Compound & Space group & System & Theory & Remark & Result \\
\hline
low quartz (SiO2) & - & As-Zr pair (As_Si–Zr_Si), M_tot = 0 μ_B at q = +1, M_tot = 1 μ_B at q = 0 & DFT (r2SCAN) & one charge is never the lowest (negative U); one vibration describes it poorly; such values missed their lab check & Huang–Rhys factor for lattice relaxation after the charge-state change 0 → +1, evaluated in charge state +1 110; energy of the effective phonon mode at charge +1, 1D configuration coordinate for the +1/0 transition 23 meV; Huang–Rhys factor for lattice relaxation after the charge-state change +1 → 0, evaluated in charge state 0 89; energy of the effective phonon mode at charge 0, 1D configuration coordinate for the +1/0 transition 25 meV \\
rhombohedral LaAlO3 & - & N-on-O substitution (N_O), N↑ − N↓ equivalent to 0 μB at q = +3 and 1 μB at q = +2, higher-lying local minimum at q = +3 & DFT (r2SCAN) & one charge is never the lowest (negative U); one charge would lose its carrier to a band; one vibration describes it poorly; from an extrapolated curve; such values missed their lab check & Huang–Rhys factor for lattice relaxation after the charge-state change +2 → +3, evaluated in charge state +3 13; Huang–Rhys factor for lattice relaxation after the charge-state change +3 → +2, evaluated in charge state +2 130 \\
ZnTe & - & Cl-on-Te substitution (Cl_Te), M_tot = 1 μ_B at q = 0, M_tot = 0 μ_B at q = -1 & DFT (r2SCAN) & one charge is never the lowest (negative U); one vibration describes it poorly; from an extrapolated curve; such values missed their lab check & Huang–Rhys factor for lattice relaxation after the charge-state change 0 → -1, evaluated in charge state -1 73 \\
ordered Hf0.5Zr0.5O2 & Pc, no. 7 & C-on-O substitution (C_O), O position, neighbour shell 1 Hf + 2 Zr averaging 2.11 Å, spin moment 0 μB at q = 0, 1 μB at q = -1, metastable at q = -1 & hybrid DFT (HSE06) & one charge is never the lowest (negative U); a lower electronic state was found; one vibration describes it poorly; such values missed their lab check & Huang–Rhys factor for lattice relaxation after the charge-state change -1 → 0, evaluated in charge state 0 25; energy of the effective phonon mode at charge 0, 1D configuration coordinate for the 0/-1 transition 56 meV; energy of the effective phonon mode at charge -1, 1D configuration coordinate for the 0/-1 transition 34 meV \\
corundum (Al2O3) & - & Ni interstitial (Ni_i), M_tot = 1 μ_B at q = +1, M_tot = 0 μ_B at q = 0 & hybrid DFT (HSE06) & one vibration describes it poorly; such values missed their lab check & Huang–Rhys factor for lattice relaxation after the charge-state change 0 → +1, evaluated in charge state +1 77; energy of the effective phonon mode at charge +1, 1D configuration coordinate for the +1/0 transition 26 meV; Huang–Rhys factor for lattice relaxation after the charge-state change +1 → 0, evaluated in charge state 0 60; energy of the effective phonon mode at charge 0, 1D configuration coordinate for the +1/0 transition 29 meV; full width at half maximum of the emission band at 0 K for hole capture at charge 0 0.58 eV \\
cubic ZnS & - & P-on-S substitution (P_S), M_tot = 0 μ_B at q = +1, M_tot = 1 μ_B at q = 0 & DD-r2SCAN & a lower electronic state was found; one vibration describes it poorly; such values missed their lab check & Huang–Rhys factor for lattice relaxation after the charge-state change 0 → +1, evaluated in charge state +1 24; energy of the effective phonon mode at charge +1, 1D configuration coordinate for the +1/0 transition 31 meV; Huang–Rhys factor for lattice relaxation after the charge-state change +1 → 0, evaluated in charge state 0 110; energy of the effective phonon mode at charge 0, 1D configuration coordinate for the +1/0 transition 26 meV \\
monoclinic ZrO2 & P21/c & Tc on Zr's site, net spin 1 μB at charge -2 and 2 μB at charge -3 & DFT (r2SCAN) & the spin is unsure; a lower electronic state was found; one charge is never the lowest (negative U); one vibration describes it poorly; one charge would lose its carrier to a band; such values missed their lab check & Huang–Rhys factor for lattice relaxation after the charge-state change -3 → -2, evaluated in charge state -2 61; energy of the effective phonon mode at charge -2, 1D configuration coordinate for the -2/-3 transition 24 meV; energy of the effective phonon mode at charge -3, 1D configuration coordinate for the -2/-3 transition 25 meV \\
rutile GeO2 & - & N-on-O substitution (N_O), M_tot = 0 μ_B at q = +3, M_tot = 1 μ_B at q = +2 & HISS & it has rearranged away from the named sites; one charge is never the lowest (negative U); the same atoms are lower as another defect; a lower electronic state was found; one vibration describes it poorly; from an extrapolated curve; such values missed their lab check & Huang–Rhys factor for lattice relaxation after the charge-state change +3 → +2, evaluated in charge state +2 130 \\
ZnO & - & P-on-O substitution (P_O), M_tot = 0 μ_B at q = +1, M_tot = 1 μ_B at q = 0 & DFT (r2SCAN) & one charge is never the lowest (negative U); the spin is unsure; a lower electronic state was found; one vibration describes it poorly; such values missed their lab check & Huang–Rhys factor for lattice relaxation after the charge-state change 0 → +1, evaluated in charge state +1 10; energy of the effective phonon mode at charge +1, 1D configuration coordinate for the +1/0 transition 37 meV; energy of the effective phonon mode at charge 0, 1D configuration coordinate for the +1/0 transition 31 meV \\
GaP & - & interstitial Ga (Ga_i), M_tot = 0 μ_B at q = +1, M_tot = 1 μ_B at q = 0 & DD-r2SCAN & one charge is never the lowest (negative U); one vibration describes it poorly; such values missed their lab check & Huang–Rhys factor for lattice relaxation after the charge-state change 0 → +1, evaluated in charge state +1 54; energy of the effective phonon mode at charge +1, 1D configuration coordinate for the +1/0 transition 19 meV; energy of the effective phonon mode at charge 0, 1D configuration coordinate for the +1/0 transition 12 meV; full width at half maximum of the emission band at 0 K for hole capture at charge 0 0.13 eV \\
4H-SiC & - & Si-H pair (Si_C–H_i), h configuration on the C sublattice, M(q = +1) = 0 μ_B, M(q = 0) = 1 μ_B, with the q = +1 state metastable & DFT (r2SCAN) & one charge is never the lowest (negative U); one vibration describes it poorly; from an extrapolated curve; such values missed their lab check & Huang–Rhys factor for lattice relaxation after the charge-state change +1 → 0, evaluated in charge state 0 16 \\
HfSiO4 & I4_1/amd, no. 141 & N-on-O substitution (N_O), M_tot = 0 μ_B at q = +1, M_tot = 1 μ_B at q = 0 & DFT (r2SCAN) & one charge is never the lowest (negative U); the same atoms are lower as another defect; the spin is unsure; a lower electronic state was found; one vibration describes it poorly; such values missed their lab check & Huang–Rhys factor for lattice relaxation after the charge-state change 0 → +1, evaluated in charge state +1 18; energy of the effective phonon mode at charge +1, 1D configuration coordinate for the +1/0 transition 62 meV; Huang–Rhys factor for lattice relaxation after the charge-state change +1 → 0, evaluated in charge state 0 130; energy of the effective phonon mode at charge 0, 1D configuration coordinate for the +1/0 transition 35 meV \\
cubic Y2O3 & Ia-3 & Sb on Y's site, on the Y site with 6 O neighbours at a mean 2.28 Å, net spin 0 μB at charge -2 and 1 μB at charge -3 & DFT (r2SCAN) & it has rearranged away from the named sites; one charge is never the lowest (negative U); one vibration describes it poorly; one charge would lose its carrier to a band; from an extrapolated curve; such values missed their lab check & Huang–Rhys factor for lattice relaxation after the charge-state change -2 → -3, evaluated in charge state -3 92 \\
A-type La2O3 & - & Co-on-La substitution (Co_La), N↑ − N↓ equivalent to 3 μB at q = -1 and 2 μB at q = -2, higher-lying local minimum at q = -2 & hybrid DFT (HSE06) & it has rearranged away from the named sites; one vibration describes it poorly; such values missed their lab check & Huang–Rhys factor for lattice relaxation after the charge-state change -2 → -1, evaluated in charge state -1 45; energy of the effective phonon mode at charge -1, 1D configuration coordinate for the -1/-2 transition 34 meV; energy of the effective phonon mode at charge -2, 1D configuration coordinate for the -1/-2 transition 18 meV \\
rutile SnO2 & P4_2/mnm, no. 136 & C-on-O substitution (C_O), M_tot = 1 μ_B at q = +3, M_tot = 0 μ_B at q = +2 & DD-r2SCAN & it has rearranged away from the named sites; the same atoms are lower as another defect; one vibration describes it poorly; such values missed their lab check & Huang–Rhys factor for lattice relaxation after the charge-state change +2 → +3, evaluated in charge state +3 44; energy of the effective phonon mode at charge +3, 1D configuration coordinate for the +3/+2 transition 50 meV; energy of the effective phonon mode at charge +2, 1D configuration coordinate for the +3/+2 transition 23 meV \\
h-BN & P6_3/mmc, no. 194 & Si-on-B substitution (Si_B), M_tot = 0 μ_B at q = +1, M_tot = 1 μ_B at q = 0 & HISS & one vibration describes it poorly; such values missed their lab check & Huang–Rhys factor for lattice relaxation after the charge-state change 0 → +1, evaluated in charge state +1 44; energy of the effective phonon mode at charge +1, 1D configuration coordinate for the +1/0 transition 43 meV; energy of the effective phonon mode at charge 0, 1D configuration coordinate for the +1/0 transition 26 meV; full width at half maximum of the emission band at 0 K for hole capture at charge 0 0.45 eV \\